DFT results

r²SCAN+U gives rhombohedral Ba3Mn2RuO9 (space group R3m) a net magnetic moment μ of 0.00 Bohr magnetons per atom.
r²SCAN predicts that CaAg4Al2 (space group I4/mmm) has a net magnetic moment μ of 0.00 Bohr magnetons per atom.
Experiment gives MnFe0.5Cr1.5O4 (alloy, spinel, Fd-3m) a saturation moment per atom of 0.111 μB. r²SCAN+U predicts that rhombohedral Mn2FeCr3O8 (space group R-3m) has a net magnetic moment μ of 0.00 Bohr magnetons per atom.
HSE06 gives Na8Al6Si6O25 (space group R3) a net magnetic moment μ of 0.00 Bohr magnetons per atom.
r²SCAN predicts that n = 2 Ruddlesden–Popper Sr3Ti2O7 has a net magnetic moment μ of 0.00 Bohr magnetons per atom.
r²SCAN+rVV10 gives triclinic Rb2SnO2 (space group P-1) a net magnetic moment μ of 0.00 Bohr magnetons per atom.
r²SCAN predicts that orthorhombic CaW2O7 (space group Cmc21) has a net magnetic moment μ of 0.00 Bohr magnetons per atom.
r²SCAN gives tetragonal SrLa2Ta2N6 (space group I4/mmm) a net magnetic moment μ of 0.00 Bohr magnetons per atom.
r²SCAN predicts that tetragonal CeRuGe5 (space group I4/mcm) has a net magnetic moment μ of 0.00 Bohr magnetons per atom.
PBE0 predicts that Ca5(BO3)3Br (space group C2221) has a net magnetic moment μ of 0.00 Bohr magnetons per atom.
r²SCAN+rVV10 predicts that tetragonal Cu2BeI4 (space group I-42m) has a net magnetic moment μ of 0.00 Bohr magnetons per atom.
r²SCAN gives tetragonal Tm5Co2Ag (space group I4/mcm) (remark: 4f moments left out; the magnetic order is undecided) a net magnetic moment μ of 0.03 Bohr magnetons per atom.